Simulation summary

When a surface Ru atom (bonded to 3 H and 9 Ru, and to N of the adsorbate; 0.2 Å above the adsorbate-free surface's top heavy atom) beside intact adsorbed (3-aminopropyl)triethoxysilane on Ru(0001) fully covered with fcc-site H (surface coverage 0.63 nm⁻²) is calculated with RPBE ΔSCF on r²SCAN+rVV10 geometries (remark: its lab check passed, but had no case like this; at best metastable, as a reacted form is lower), the core-level Ru 3d5/2 binding energy (from the Fermi level, calibrated to one measured line) is 279.99 eV and the core-level Ru 3d5/2 binding-energy shift (relative to the substrate's own line) is -0.01 eV.
When a Ru atom (in C5H5Ru; bonded to 5 C, and to 4 Ta of the surface) of the adsorbed product of the step RuCp2 → Ru(C5H5)* + C5H5* on adsorbate-free Ta(110) (surface coverage 0.81 nm⁻²) is calculated with PBEsol ΔSCF on r²SCAN+rVV10 geometries (remark: its lab check passed, but had no case like this; its calibration, in a metal, may not carry over; the product may have lower forms; less sure for a transition metal in a compound), the core-level Ru 3d5/2 binding energy (from the Fermi level, calibrated to one measured line) is 279.48 eV.
We ran PBEsol ΔSCF on r²SCAN+rVV10 geometries on a Ru atom (in HO2Ru; bonded to H and 2 O, and to C of the surface) of reacted RuO4 (split into HORu (with H from the slab, on C) and 3 × O (on Si)) on Si(111), with one CH3 on each top Si atom (coverage 0.87 per nm²) (remark: its lab check passed, but had no case like this; its calibration, in a metal, may not carry over; other products may be lower; less sure, as electrons probably drifted into a level that the hole pulls down; less sure for a transition metal in a compound) and found that its core-level Ru 3d5/2 binding energy (from the vacuum level of the adsorbate-free surface, calibrated to one measured line) is 284.90 eV.
When a Ru atom (bonded to 6 C, and to 4 Rh of the surface) of intact adsorbed RuCp2 on adsorbate-free Rh(111) (surface coverage 1.01 nm⁻²) is calculated with RPBE ΔSCF on r²SCAN+rVV10 geometries (remark: its lab check passed, but had no case like this; partly dissociated, with a bond stretched by over 18%; its calibration, in a metal, may not carry over; at best metastable, as a reacted form is lower; less sure for a transition metal in a compound), the core-level Ru 3d5/2 binding energy (from the Fermi level, calibrated to one measured line) is 279.75 eV.